| crystal | space group | case | theory | remark | result |
|---|---|---|---|---|---|
| triclinic Hf<sub>3</sub>Zr<sub>4</sub>CN<sub>6</sub> | P1 | - | r2SCAN meta-GGA | - | density of states within about 0.4 eV of the Fermi level 0.287 states/eV per atom |
| HfMnPd14 | P4/mmm | neutral Hf-on-Pd antisite (site 2 of 5), 32-atom cell | DFT (PBEsol) | doubtful: the average over energy may be far from the value at the Fermi level itself, and can even change the other way | density of states within about 0.4 eV of the Fermi level 0.935 states/eV per atom |
| L10 CoPt | P4/mmm | As substituting for Co, 1 in 16 | r2SCAN meta-GGA | doubtful: the cells may be in different spin or electronic states, so their differences needn't come from the stated change | density of states within about 0.4 eV of the Fermi level 0.735 states/eV per atom; spin polarisation near the Fermi level -60.99 % |
| MnB | Cmcm | C substituting for B, 12.5% C | HSE06 hybrid DFT | - | density of states within about 0.4 eV of the Fermi level 0.261 states/eV per atom; spin polarisation near the Fermi level -23.75 %; net spin moment of the cell 24.27 μB; largest spin moment on one atom 3.318 μB |
| tetragonal Ta<sub>2</sub>W<sub>3</sub> | P4/mmm | titanium on the tungsten site (site 3 of 4), substituted fraction x = 1/24 | OFR2 | - | density of states within about 0.4 eV of the Fermi level 0.676 states/eV per atom |
| orthorhombic Sr<sub>3</sub>InO | Pmma | - | DFT (PBEsol) | - | density of states within about 0.4 eV of the Fermi level 0.565 states/eV per atom |
| rhombohedral MgTi<sub>2</sub>Pd<sub>4</sub>Zn | R-3m | - | HSE06 hybrid DFT | - | density of states within about 0.4 eV of the Fermi level 0.598 states/eV per atom |
| L12 NbRu<sub>3</sub> | - | iridium on the ruthenium site, substituted fraction x = 1/24 | r2SCAN meta-GGA | - | density of states within about 0.4 eV of the Fermi level 1.028 states/eV per atom |
| monoclinic Ir<sub>2</sub>Cu<sub>3</sub>Al<sub>5</sub> | C2/m | - | HISS | - | density of states within about 0.4 eV of the Fermi level 0.244 states/eV per atom |
| monoclinic In<sub>4</sub>Al<sub>2</sub>N<sub>5</sub>As | Cm | gallium on the aluminum site (4-fold site), substituted fraction x = 1/6 | HISS | - | density of states within about 0.4 eV of the Fermi level 0.037 states/eV per atom |
| trigonal Hf<sub>3</sub>Ti<sub>3</sub>GeSi<sub>2</sub> | P31m | - | HSE06 hybrid DFT | - | density of states within about 0.4 eV of the Fermi level 0.419 states/eV per atom |
| rhombohedral HfRe<sub>3</sub>S<sub>4</sub>Te<sub>4</sub> | R3m | neutral native hafnium interstitial, 24-site supercell | DFT (PBEsol) | - | density of states within about 0.4 eV of the Fermi level 0.388 states/eV per atom |
| tetragonal Ba<sub>4</sub>SrAu<sub>5</sub> | P4/mmm | - | r²SCAN+SOC | - | density of states within about 0.4 eV of the Fermi level 0.678 states/eV per atom |
| orthorhombic Zr<sub>4</sub>CO | Pnc2 | neutral vacancy on the oxygen sublattice, 24-site supercell | r2SCAN meta-GGA | - | density of states within about 0.4 eV of the Fermi level 0.723 states/eV per atom |
| tetragonal LaZrGe | P4/nmm | neutral vacancy on the germanium sublattice, 24-site supercell | DFT (PBEsol) | - | density of states within about 0.4 eV of the Fermi level 1.218 states/eV per atom |
| rhombohedral LaRh<sub>6</sub>Se<sub>8</sub> | R-3 | - | HSE06 hybrid DFT | - | density of states within about 0.4 eV of the Fermi level 0.318 states/eV per atom |